Calculated properties

Si-C bond rupture in the SiF3-CH2Cl model cluster by HF2⁻(aq), representing a pristine or plasma-processed low-k film, 3 further explicit waters, etchant at 1 mol/L, associative path | PBE0-D3(BJ)/SMD//B3LYP-D4 (remark: this method missed its lab check) | Gibbs energy of the reactant complex relative to the separated reactants (25 °C) 29.6 kJ/mol | Gibbs energy of the first intermediate relative to the separated reactants (adduct, 25 °C) -10.8 kJ/mol | Gibbs energy of the second transition state relative to the separated reactants (Si-F forms and H transfer, 25 °C) 15.0 kJ/mol | Gibbs energy of the second intermediate relative to the separated reactants (adduct, 25 °C) 2.7 kJ/mol | Gibbs energy of the third transition state relative to the separated reactants (Si-C breaks and 2 H transfers, 25 °C) 81.2 kJ/mol | Gibbs energy of the product complex relative to the separated reactants (25 °C) -128.7 kJ/mol
monolayer MoS2 containing F_S substitutional defects at 1.4 nm⁻², recoil ejection of Mo from the surface, kick along the outward normal to the Mo atom, which has 5 Mo-S and 1 Mo-F bonds to the surface and lies 1.58 Å below the highest atom, 1.40 nm² cell at 0 K, one trajectory after a recoil of 17.59 eV | r2SCAN molecular dynamics | rise of the Mo (at 9.12 fs) 0.52 Å | rise of the Mo (at 20.53 fs) 1.05 Å | rise of the Mo (at 34.86 fs) 1.58 Å | rise of the Mo (at 47.66 fs) 2.03 Å | rise of the Mo (at 63.47 fs) 2.57 Å | rise of the Mo (at 77.3 fs) 3.01 Å
Ge2 Ti1 (space group Fddd, orthorhombic), cleavage fracture on (001) planes, C54 structure, axes b < a < c, cut between atomic planes 2.19 Å apart, with Ti and Ge outermost on both sides, reconstructed in a cell of 5.04 × 8.63 Å | r2SCAN+rVV10 on r2SCAN geometries (remark: not checked against measurements; the slab may have begun to change phase, so it may depend on the thickness) | relaxed work of separation (both faces together, for the lowest structure found in r2SCAN) 3.60 J/m²
Al(N(CH3)2)(MeCp) adsorbed on Al-terminated D023-ZrAl3(110) | optB88-vdW//rev-vdW-DF2 (remark: the same calculation in rev-vdW-DF2 missed its lab check) | formation energy (against Al(s), CH4(g), NH3(g) and H2(g)) 5.52 eV